Simulation summary

Within ωB97X-D3(BJ), gaseous Ru(O2CH)3⁺ (triplet, cation of: tris(formato)ruthenium) is found to have a shortest Ru-O distance (center to ligand) of 1.966 Å, a longest Ru-O distance (center to ligand) of 2.056 Å, a smallest O-Ru-O angle of 64 degrees and a largest O-Ru-O angle of 167 degrees.